DFT results

[r²SCAN+D3(BJ)] NbMoS3Se (P3m1), -0.75% [11-20] uniaxial strain: cell parameter a = 3.285 angstrom, c = 12.37 angstrom, ρ = 5.254 g cm⁻³, mean nearest-neighbour distance = 2.453 angstrom, shortest Se nearest-neighbour distance = 2.526 angstrom, maximum first-shell bond length around selenium = 2.533 angstrom
[HSE06] kesterite-type Cu2ZnSnS4, +2% [001] uniaxial strain: cell parameter a = 5.412 angstrom, c = 11.09 angstrom, ρ = 4.492 g cm⁻³, mean nearest-neighbour distance = 2.349 angstrom, shortest Cu nearest-neighbour distance = 2.335 angstrom, maximum first-shell bond length around copper = 2.339 angstrom [experiment: unstrained Cu2ZnSnS4 (kesterite, I-4): a = 5.427, c = 10.848 Å (X-ray diffraction), density 4.56 g/cm³]
[HSE06] Be2SnSiAs4 (I-4), (110) plane strained biaxially by +0.8%: cell parameter a = 5.477 angstrom, c = 11.04 angstrom, ρ = 4.657 g cm⁻³, mean nearest-neighbour distance = 2.322 angstrom, shortest Si nearest-neighbour distance = 2.384 angstrom, maximum first-shell bond length around silicon = 2.391 angstrom
[r²SCAN] tetragonal PtS: cell parameter a = 3.496 angstrom, c = 6.111 angstrom, ρ = 10.10 g cm⁻³, mean nearest-neighbour distance = 2.322 angstrom, shortest Pt nearest-neighbour distance = 2.322 angstrom, maximum first-shell bond length around platinum = 2.322 angstrom [experiment: a = 3.47, c = 6.11 Å (cooperite, 298 K, X-ray diffraction), density 10.04 g/cm³ (300 K)]
[PBEsol] Ti2TaNbC4 (titanium tantalum niobium carbide) (Pmm2): cell parameter a = 3.095 angstrom, lattice parameter b = 4.379 angstrom, c = 6.176 angstrom, ρ = 8.285 g cm⁻³, mean nearest-neighbour distance = 2.169 angstrom
[r²SCAN] MoRu5Al4 (P4/mmm): cell parameter a = 2.992 angstrom, c = 15.14 angstrom, ρ = 8.688 g cm⁻³, mean nearest-neighbour distance = 2.587 angstrom
[r²SCAN] Hg2Zn2STe3 (Pm), P = 2 GPa: cell parameter a = 7.403 angstrom, lattice parameter b = 4.283 angstrom, c = 7.556 angstrom, ρ = 6.934 g cm⁻³, mean nearest-neighbour distance = 2.554 angstrom, shortest S nearest-neighbour distance = 2.386 angstrom
[r²SCAN] trirutile MgTa2O6, (001) plane strained biaxially by -3%: cell parameter a = 4.582 angstrom, c = 9.380 angstrom, ρ = 8.130 g cm⁻³, mean nearest-neighbour distance = 1.963 angstrom, shortest O nearest-neighbour distance = 1.948 angstrom, maximum first-shell bond length around oxygen = 2.089 angstrom [experiment: unstrained MgTa2O6 (tetragonal, FeTa2O6 type, P42/mnm): a = 4.71, c = 9.2 Å]
[PBEsol] Mg-Rh-In compound Mg2Rh3In (Cmmm): cell parameter a = 4.400 angstrom, lattice parameter b = 13.20 angstrom, c = 3.136 angstrom, ρ = 8.611 g cm⁻³, mean nearest-neighbour distance = 2.685 angstrom
[r²SCAN] Zn2STe (P-4m2), -1.6% uniaxial strain along [001]: cell parameter a = 4.102 angstrom, c = 5.634 angstrom, ρ = 5.086 g cm⁻³, mean nearest-neighbour distance = 2.442 angstrom, shortest S nearest-neighbour distance = 2.391 angstrom, maximum first-shell bond length around sulfur = 2.391 angstrom
[HSE06] TaGaF6 (Fm-3m): cell parameter a = 9.157 angstrom, ρ = 3.155 g cm⁻³, mean nearest-neighbour distance = 2.001 angstrom
[r²SCAN] Hf-Pd-Ag compound Hf2Pd3Ag (P4mm): cell parameter a = 3.445 angstrom, c = 8.695 angstrom, ρ = 12.62 g cm⁻³, mean nearest-neighbour distance = 2.790 angstrom, shortest Hf nearest-neighbour distance = 2.745 angstrom, maximum first-shell bond length around hafnium = 3.045 angstrom